First-principles data

We ran r2SCAN and r2SCAN+rVV10 on PtSnS4 (P2/m) and found that its ε(0) is 13.3.
When BiSb7Te12 (C2/m) is calculated with r2SCAN and r2SCAN+rVV10, the ε(0) is 138.0.
When BaNiCo3O8 (R-3m) is calculated with r2SCAN+U and HSE06, the ε(0) is 14.5.
When Ba2SrB6O12 (R-3c) is calculated with r²SCAN, the ε(0) is 6.9.
When Cd2Sn2SbP3 (C2) is calculated with r2SCAN and r2SCAN+rVV10, the ε(0) is 15.1.
We ran r²SCAN on Sr2AlVO6 (Fm-3m) and found that its ε(0) is 40.5.
When Ba2CuO2I (P21/m) is calculated with r2SCAN and r2SCAN+rVV10, the ε(0) is 8.1.
When CaSc2O4 (Cmcm) is calculated with r²SCAN, the ε(0) is 20.4.
We ran r2SCAN and r2SCAN+rVV10 on α-ZrNI and found that its ε(0) is 15.6.
We ran r²SCAN on chalcopyrite CaGeN2 and found that its ε(0) is 14.7.
We ran r²SCAN on KCd4P3 (R-3m) and found that its ε(0) is 26.8.
We ran r2SCAN and HSE06 on CuMgP2O7 (P-1) and found that its ε(0) is 7.4.